crystal  symmetry  system  functional  lowest zone-center optical phonon frequency (negative if imaginary) [cm^-1]
KLa2NbO6  C2/m  (010) in-plane biaxial strain of -1.5%  DFT-r2SCAN  97.34